Task: estimate the PBEsol result for VCrB2 (space group Amm2) (at 10 GPa).
Answer: DOS near EF (about ±0.2 eV) 0.526 states/eV per atom and mean magnitude of the group velocity on the Fermi surface 3.648 10⁵ m/s

Task: estimate the optB88-vdW result for Pd2Tl3 (space group P-3m1).
Answer: DOS near EF (about ±0.2 eV) 0.309 states/eV per atom

Task: estimate the r2SCAN result for the scandium tin nitride Sc₆Sn₂N (space group Fm3̄m).
Answer: DOS near EF (about ±0.2 eV) 1.036 states/eV per atom

Q: What does PBEsol give for Cu₂AgSbTe₄ (space group I4̄2m) (using the AgCu₂AsTe₄ cell parameters)?
A: The DOS near EF (about ±0.2 eV) is 0.214 states/eV per atom.

Task: estimate the r2SCAN result for YGe3 (space group Cmcm) (+1% uniaxial strain along [010]).
Answer: DOS near EF (about ±0.2 eV) 0.286 states/eV per atom, strain-induced change in total energy 0.827 meV per atom and uniaxial stress (+ tensile, − compressive) 1.250 GPa

Task: estimate the PBEsol result for the calcium gold silicide CaAuSi₃ (space group I4mm).
Answer: DOS near EF (about ±0.2 eV) 0.267 states/eV per atom, unscreened plasma energy averaged over polarisation directions 5.450 eV, intraband plasma frequency ωp (E ∥ ab) 6.325 eV, direction-averaged resistivity scaling figure of merit (ρ0λ) 15.42 10⁻¹⁶ Ω m² and product of resistivity and electron mean free path in the ab plane 11.77 10⁻¹⁶ Ω m²

Q: What does AM05 give for HfIr3 (space group Pm-3m) (+1.5% shear strain between [001] and [110])?
A: The DOS near EF (about ±0.2 eV) is 0.680 states/eV per atom, the mean magnitude of the group velocity on the Fermi surface is 5.098 10⁵ m/s, the strain-induced change in total energy is 2.475 meV per atom and the shear stress is 3.526 GPa.

Task: estimate the PBEsol+D3(BJ) result for the Sr-Zn-Ag-Sn compound SrZnAgSn₂ (space group I4̄m2) (using the SrMgAgSn₂ cell parameters).
Answer: DOS near EF (about ±0.2 eV) 0.224 states/eV per atom

Task: estimate the PBEsol result for the Mg-Ti-Au compound MgTi₂Au₃ (space group P4/mmm).
Answer: DOS near EF (about ±0.2 eV) 0.931 states/eV per atom, spin polarisation near the Fermi level 3.31 % and highest spin magnetic moment among all atomic sites 0.497 Bohr magnetons

Task: estimate the LDA result for WYMgSrO₆ (space group Cm).
Answer: DOS near EF (about ±0.2 eV) 0.505 states/eV per atom

Task: estimate the mBEEF result for the Ca-Y-Ir-Rh compound CaYIrRh₃ (space group R3m) (applied [0001]–[11̄00] shear of +3.6%).
Answer: DOS near EF (about ±0.2 eV) 0.772 states/eV per atom, strain-induced change in total energy 4.067 meV per atom and shear stress 2.022 GPa

Task: estimate the HSE06 result for MgScHf (space group I4mm).
Answer: DOS near EF (about ±0.2 eV) 0.414 states/eV per atom and mean magnitude of the group velocity on the Fermi surface 4.531 10⁵ m/s

Q: What does r2SCAN give for YNi4Ga (space group Cmmm)?
A: The DOS near EF (about ±0.2 eV) is 0.552 states/eV per atom.

Q: What does revTPSS give for the cesium zinc bismuth arsenide CsZn₄BiAs₂ (space group P4/mmm) (-2% axial strain in the [001] direction)?
A: The DOS near EF (about ±0.2 eV) is 0.109 states/eV per atom.

Q: What does GW (G0W0 from PBE) give for γ-AlTi (space group P4/mmm)?
A: The DOS near EF (about ±0.2 eV) is 0.855 states/eV per atom and the mean magnitude of the group velocity on the Fermi surface is 3.991 10⁵ m/s.

Task: estimate the PBEsol result for L12 Zn₃Nb.
Answer: DOS near EF (about ±0.2 eV) 0.342 states/eV per atom and mean magnitude of the group velocity on the Fermi surface 5.520 10⁵ m/s

Q: What does mBEEF give for Si₃CSn₂ (space group Imm2)?
A: The DOS near EF (about ±0.2 eV) is 0.097 states/eV per atom.

Q: What does r²SCAN+SOC give for MnP-type PdSi?
A: The DOS near EF (about ±0.2 eV) is 0.265 states/eV per atom.

Task: estimate the optB88-vdW result for the tungsten germanide WGe₂ (space group I4/mmm) (+1% axial strain in the [110] direction).
Answer: DOS near EF (about ±0.2 eV) 0.322 states/eV per atom, mean magnitude of the group velocity on the Fermi surface 4.355 10⁵ m/s, strain-induced change in total energy 1.626 meV per atom and uniaxial stress (+ tensile, − compressive) 3.143 GPa

Q: What does PBEsol give for BaIn4Bi2 (space group C2/m)?
A: The DOS near EF (about ±0.2 eV) is 0.491 states/eV per atom, the Hill shear modulus is 14.44 GPa, the aggregate Young's modulus Y (VRH) is 37.21 GPa, the Poisson's ratio (Hill) is 0.288, the longitudinal sound velocity vl (polycrystalline) is 2.464 km/s and the polycrystalline transverse sound velocity is 1.343 km/s.

Q: What does r²SCAN+SOC give for the strontium silver palladium silicide SrAgPdSi₂ (space group I4̄m2)?
A: The DOS near EF (about ±0.2 eV) is 0.402 states/eV per atom.

Q: What does r2SCAN give for the Ti-Cu-In-Ga compound Ti₂Cu₂InGa (space group P6̄m2)?
A: The DOS near EF (about ±0.2 eV) is 0.869 states/eV per atom, the unscreened plasma energy averaged over polarisation directions is 4.068 eV, the intraband plasma frequency ωp (E ∥ ab) is 2.872 eV, the c-axis Drude plasma frequency is 5.757 eV, the direction-averaged resistivity scaling figure of merit (ρ0λ) is 10.22 10⁻¹⁶ Ω m² and the product of resistivity and electron mean free path in the ab plane is 19.54 10⁻¹⁶ Ω m².

Q: What does PBEsol give for the Ti-Mo compound Ti₄Mo (space group I4/m)?
A: The DOS near EF (about ±0.2 eV) is 1.555 states/eV per atom.

Task: estimate the LDA result for SnGe₄C (space group P3m1).
Answer: DOS near EF (about ±0.2 eV) 0.176 states/eV per atom

Task: estimate the LDA result for Au2Pd2SnSb (space group R3m).
Answer: DOS near EF (about ±0.2 eV) 0.376 states/eV per atom

Q: What does BEEF-vdW give for AlV₂C MAX phase?
A: The DOS near EF (about ±0.2 eV) is 0.585 states/eV per atom.

Task: estimate the PBEsol result for ZrTiPd2Si4 (space group P4mm).
Answer: DOS near EF (about ±0.2 eV) 0.525 states/eV per atom, Hill shear modulus 85.13 GPa, aggregate Young's modulus Y (VRH) 213.0 GPa, elastic modulus C11 239.5 GPa, elastic modulus C12 134.9 GPa and elastic modulus C13 86.54 GPa

Q: What does r2SCAN give for Nb2Ru6B (space group Fm-3m)?
A: The DOS near EF (about ±0.2 eV) is 0.607 states/eV per atom.

Task: estimate the optPBE-vdW result for CuAl5 (space group Pmmm) (on the lattice of AgAl5).
Answer: DOS near EF (about ±0.2 eV) 0.384 states/eV per atom

Task: estimate the r2SCAN result for the Rh-Mg compound Rh₅Mg (space group Cmmm).
Answer: DOS near EF (about ±0.2 eV) 1.172 states/eV per atom

Task: estimate the rVV10 result for TaSnSSe3 (space group P3m1).
Answer: DOS near EF (about ±0.2 eV) 0.614 states/eV per atom

Task: estimate the LDA result for SrAgLiSi2 (space group I-4m2) (on the lattice of SrAgCuSi2).
Answer: DOS near EF (about ±0.2 eV) 0.341 states/eV per atom